According to r2SCAN+rVV10, tetragonal ClHY in P4/nmm, no. 129 has a density of 4.12 g/cm³, an energy above the convex hull of competing phases of 220 meV atom⁻¹, an E_coh per atom of 4.14 eV per atom and a density of states at the Fermi level of 0.31 per eV per atom. According to r2SCAN, orthorhombic LaRhS3 in Cmcm, no. 63 has a net magnetic moment μ of 0.00 μB per atom. According to r2SCAN, tetragonal Pt4RbSi3 in P4/mmm, no. 123 has a 300 K resistivity of 8-nm-wide square nanowires calculated with the r²SCAN functional of 30.0 μΩ·cm. According to r2SCAN+rVV10, KAuI2 in I-42m has a formation energy per atom of -0.84 eV per atom. According to r2SCAN, of the electrons alone, trigonal F6HfTl2 in P-3m1, no. 164 has a refr. index of 1.698 and a birefringence of 0.037. At the r2SCAN level, trigonal Ga6S7 in P-3m1, no. 164 (remark: without LO-TO splitting) shows an ω_max(Γ) of 452 1/cm. At the r2SCAN level, orthorhombic Ga2Ge3Tm3 in Cmcm, no. 63 shows an atomic volume of 19.9 Å3/atom. According to vdW-DF-cx, tetragonal ordered Hg0.5Cd0.5I2 in P-4m2, no. 115 has a formation energy per atom of -0.38 eV per atom. According to r2SCAN, tetragonal LuP2Ru2 in I4/mmm, no. 139 has a r2SCAN electron-phonon resistivity at 300 K in the lowest-resistivity direction of 12.12 μΩ·cm, a resistivity anisotropy ρ_max/ρ_min (r2SCAN) of 2.23, a Ziman resistivity ρ_e-ph at T = 77 K (r²SCAN) of 2.60 μΩ·cm, a phonon-limited (1/ρ)(dρ/dT) at T = 300 K from r2SCAN of 0.39 % per K, a τ_Drude(300 K) of 13.2 fs and a r2SCAN plasma frequency of 4.40 eV. According to r2SCAN+U, rhombohedral ILiMnO6 in R3, no. 146 has a net magnetic moment μ of 0.33 μB per atom. At the HSE06+D3 level, orthorhombic AgSTl in Pnma, no. 62 shows a net magnetic moment μ of 0.00 μB per atom. At the r2SCAN level, orthorhombic Br3Cu2Tl in Cmcm, no. 63 shows a formation energy per atom of -0.56 eV per atom.